Simulation summary

Co3Fe2Mn [Cmmm] | MEAM (force field) | bulk modulus 201 GPa
InO3Sc [R-3c] | MACE-MPA-0+D3(BJ) (machine-learned potential) | bulk modulus 142 GPa
ordered CsCl0.8I0.2 [P4/mmm] | PBE | bulk modulus 9 GPa
Ge4Ni3Pt [Pmc21] | SevenNet-0 (machine-learned potential) | bulk modulus 133 GPa